Simulation summary

LaLuO3 [Pnma]
functional: HSE06, of the electrons alone, at long wavelengths
double refraction: 0.051
refr. index: 2.016

monoclinic gadolinium molybdate
functional: HSE06, on the structure from r2SCAN, of the electrons alone, at long wavelengths
double refraction: 0.049
refr. index: 1.970
observed: Gd2Mo3O12 (orthorhombic, Pba2): refractive index = 1.8146 (single crystal, at 1064.2 nm, middle principal value)

zirconium molybdate (ZrMo2O8) [C2/m]
functional: r2SCAN, of the electrons alone, at long wavelengths
double refraction: 0.189
refr. index: 2.054

GaTiTaO6 [P42nm]
functional: HSE06, of the electrons alone, at long wavelengths
double refraction: 0.138
refr. index: 2.225

scheelite-type barium molybdate
functional: r2SCAN, of the electrons alone, at long wavelengths
double refraction: 0.006
refr. index: 1.838

PrLuO3 perovskite
functional: r2SCAN, of the electrons alone, at long wavelengths
double refraction: 0.072
refr. index: 2.077

Y2Si3O9 [P63/mcm]
functional: r2SCAN, of the electrons alone, at long wavelengths
double refraction: 0.013
refr. index: 1.692

ZrW2O8 [C2/m]
functional: r2SCAN, of the electrons alone, at long wavelengths
remark: relaxed again to a c axis 8% longer than its try's
double refraction: 0.172
refr. index: 1.940

arsenic dioxide (AsO2) [Pnma]
functional: r2SCAN, of the electrons alone, at long wavelengths
double refraction: 0.111
refr. index: 1.874

AgTa3O8 [Ibam]
functional: r2SCAN, of the electrons alone, at long wavelengths
double refraction: 0.101
refr. index: 2.405

orthorhombic lanthanum gallate [Pnma]
functional: HSE06, of the electrons alone, at long wavelengths
double refraction: 0.030
refr. index: 2.086

YScO2(O2) [Cm]
functional: r2SCAN, of the electrons alone, at long wavelengths
double refraction: 0.175
refr. index: 2.049

Pr2Te4O11 [C2/c]
functional: HSE06, of the electrons alone, at long wavelengths
double refraction: 0.251
refr. index: 1.981

Ba2TiSi2O8 [P4bm]
functional: r2SCAN, of the electrons alone, at long wavelengths
double refraction: 0.030
refr. index: 1.778
observed: size of the birefringence = 0.01 (fresnoite, single crystal, at 589 nm, synthetic), refractive index = 1.775 (fresnoite)

La3GaO6 [Cmc21]
functional: r2SCAN, of the electrons alone, at long wavelengths
double refraction: 0.024
refr. index: 2.007

Sc2Si3O9 [P63/mcm]
functional: r2SCAN, of the electrons alone, at long wavelengths
double refraction: 0.013
refr. index: 1.775

quartz-type boron arsenate
functional: r2SCAN, of the electrons alone, at long wavelengths
double refraction: 0.036
refr. index: 1.752
observed: BAsO4 (tetragonal, I-4): refractive index = 1.68 (at 589 nm)

KLaPdO3 [C2/m]
functional: r2SCAN, of the electrons alone, at long wavelengths
double refraction: 0.539
refr. index: 2.269

Ba3W2O9 [R-3c]
functional: HSE06, of the electrons alone, at long wavelengths
double refraction: 0.038
refr. index: 1.922

wolframite-type ScNbO4 [P2/c]
functional: HSE06, of the electrons alone, at long wavelengths
double refraction: 0.114
refr. index: 2.139

Zn2Ga2O5 [R3m]
functional: r2SCAN, of the electrons alone, at long wavelengths
double refraction: 0.008
refr. index: 2.017

BiCd4O(BO3)3 [Cm]
functional: r2SCAN, of the electrons alone, at long wavelengths
double refraction: 0.047
refr. index: 1.999

NiZr(BO3)2 [R-3]
functional: HSE06, on the structure from r2SCAN+U, of the electrons alone, at long wavelengths
double refraction: 0.090
refr. index: 1.903

PuNbO4 [C2/c]
functional: HSE06, on the structure from r2SCAN, of the electrons alone, at long wavelengths
double refraction: 0.113
refr. index: 2.257